Computed values

compound; system; functional; remark; result
reaction ring-C6* → chain-C6* on Ni/Si-terminated NiSi(111); chain-C6: a chain of bare carbon atoms, ring-C6: a ring of bare carbon atoms; r2SCAN+rVV10//rev-vdW-DF2; "not checked against measurements; the surface itself rearranges"; reaction energy with each species adsorbed separately 0.64 eV
the reaction CH2OH* → HCHO* + H* on Mo(110); -; optB88-vdW//rev-vdW-DF2; not checked against measurements; reaction energy with each species adsorbed separately -1.23 eV
pristine Ru(0001); "reaction Hf(NMe2)4 → C8H23HfN4* + H* (by C-H scission; Hf(NMe2)4 = tetrakis(dimethylamido)hafnium) at a full inhibitor layer of methoxytrimethylsilane (bound by SiMe3(OMe) → SiC4H11O* + ½ H2; 2.5 per nm²), less one molecule per cell,, 1.57 nm² surface unit cell"; rev-vdW-DF2//r2SCAN+rVV10; "not checked against measurements; no path to this product was searched; the inhibitors move aside, over an unknown barrier"; reaction energy to the adsorbed products, relative to the separated reactants -1.39 eV
dissociation of adsorbed BHOC(CH3)(CHC(CH3)(O)) into acac* and BH* on Rh(111); acac: acetylacetonate; optB88-vdW//rev-vdW-DF2; not checked against measurements; reaction energy with each species adsorbed separately 0.57 eV
α-cristobalite SiO2(101) with 4.9 ≡Si-OH per nm² (one OH per surface Si bearing it); "etch step (*NH)2(*O)SiF + H(g) → (*NH)(*O)SiHF + *NH• (H• breaking the Si-N back bond, from the Si side; NH in place of two of the site's O neighbours), surface unit cell of 1.63 nm²"; RPBE//r2SCAN+rVV10; "not checked against measurements; the product is barely a minimum"; reaction energy ΔE_r from the isolated reactants to the product 1.35 eV
OSG (SiCOH) with a Si-CH2-Si to Si-O-Si ratio of 1:3 (Si32C16O48H32 cell); reaction Si-O + NH3 → Si-NH2 + H-O of one molecule with one Si-O bond, lowest located in a site search for this bond type; rev-vdW-DF2 on r2SCAN+rVV10 geometries; "the same calculation in r2SCAN+rVV10 missed its lab check on reaction energies; the glass is a bond-switching model"; reaction energy relative to the gas-phase molecule and the pristine glass (negative = exothermic) 0.12 eV
the reaction Me-amd* + HCOOH* → HMe-amd* + HCOO* on Cu(111); HMe-amd: N,N'-dimethylacetamidine, Me-amd: N,N'-dimethylacetamidinate; optB88-vdW//rev-vdW-DF2; not checked against measurements; reaction energy with each species adsorbed separately -0.43 eV
the reaction SiH3I* → SiH3* + I* on Ni-terminated δ-Ni2Si(100) (axes b < a < c); -; optB88-vdW//rev-vdW-DF2; not checked against measurements; reaction energy with each species adsorbed separately -0.84 eV
amorphous Si2N2O slab bearing NH2 (1.7 nm⁻²), OH (3.4 nm⁻²) and NH (3.4 nm⁻²); reaction N-H* + GeCl4 → N-GeCl3* + HCl, 1.18 nm² surface unit cell; ωB97M-V//r2SCAN+rVV10; "not checked against measurements; its edge-sharing tetrahedra may be unusually reactive; one patch of a glass that a learned potential made; the slab has a lower form"; "reaction energy to the adsorbed products, relative to the separated reactants -0.41 eV; overall reaction energy, separated reactants to separated products -0.03 eV; byproduct desorption energy, E_des 0.37 eV"
otherwise H-covered Si(001)-2×1 with unrebonded SB steps; "reaction GeH3* + H* → GeH2* + H2(g) (elimination from an adsorbed fragment; the group's H leaves with the other site's H) at two neighbouring atoms of a step's edge (Si-GeH3 and Si-H), 4.73 nm² cell"; RPBE//r2SCAN+rVV10; "not checked against measurements; other bonds change too; the path's product lies well above the lowest"; "overall reaction energy, products separated 1.92 eV; energy change of reaction up to the adsorbed products 1.94 eV; E_des (product) -0.02 eV"
the reaction Si3H8* → SiH3SiHSiH3* + H* on Si-terminated CoSi2(111) precovered with 6.3 CH2CHCH2 per nm²; 1.12 nm² cell; optB88-vdW//rev-vdW-DF2; "not checked against measurements; the surface itself rearranges; an adsorbed state may be short-lived; the search may have missed a lower arrangement of the layer"; reaction energy with each species adsorbed separately 1.25 eV
bare Si0.5Ge0.5(100), with buckled dimers (p(2×2)); reaction PH2(tBu) → PH2* + tBu* (PH2(tBu) = (tert-butyl)phosphine), 1.22 nm² cell; optB88-vdW//r2SCAN+rVV10; "not checked against measurements; one random arrangement of the alloy"; reaction energy to the adsorbed products, relative to the separated reactants -1.61 eV
pristine W(110); "reaction Mo(NtBu)2(NMe2)2 → Mo(NtBu)2(NMe2)* + NMe2* (Mo(NtBu)2(NMe2)2 = bis(tert-butylimido)bis(dimethylamido)molybdenum) at a full inhibitor layer of pyridine (bound by pyridine → C5H4N* + ½ H2; 4.7 per nm²), less one molecule per cell,, 1.48 nm² surface unit cell"; rev-vdW-DF2//r2SCAN+rVV10; not checked against measurements; reaction energy to the adsorbed products, relative to the separated reactants 0.95 eV
the reaction AlH(CH3)2Cl* → AlH(CH3)Cl* + CH3* on Al-terminated θ-CuAl2(001); -; RPBE//rev-vdW-DF2; "this method puts whole depositions too far uphill; an adsorbate has partly split"; reaction energy with each species adsorbed separately -0.26 eV
the reaction SiHI* → SiI* + H* on Si-terminated Mo3Si(110); -; r2SCAN+rVV10//rev-vdW-DF2; not checked against measurements; reaction energy with each species adsorbed separately 0.15 eV
reaction CCO* → CO* + C* on Ir(111) precovered with 3.9 CO per nm²; 1.03 nm² surface supercell; rev-vdW-DF2; not checked against measurements; reaction energy with each species adsorbed separately -0.51 eV